clean W(110), surface W atom (bonded to 10 W, and to Cl of the adsorbate; 0.1 Å above the adsorbate-free surface's top heavy atom; one of 2 alike) beside intact adsorbed Si(nPr)Cl3, coverage 0.88 per nm²
functional: RPBE ΔSCF on r²SCAN+rVV10 geometries
remark: its lab check passed, but had no case like this; at best metastable, as a reacted form is lower
W 4f7/2 binding energy (referenced to the Fermi level, calibrated to one measured line): 31.24 eV
W 4f7/2 core-level shift with respect to the substrate line: -0.15 eV